First-principles data

Compound; Symmetry; Method; Result
InNbMoO7; P21/m, #11; r2SCAN+rVV10; "volumetric mass density 5.25 g/cm³; cohesive energy Ec 5.82 eV per atom"
ThSiS4; I41/a, #88; DFT (PBEsol); "shear modulus G 34 GPa; elastic modulus (E) 90 GPa"
TiPt5Al; P4/mmm, #123; r2SCAN meta-GGA; "volumetric mass density 16.02 g/cm³; energy above the convex hull of competing phases 20 meV/atom; cohesive energy Ec 6.13 eV per atom; DOS at EF 0.33 per eV per atom"
ZrTi5N5; Cm, #8; r2SCAN meta-GGA; average volume per atom 11 Å³/atom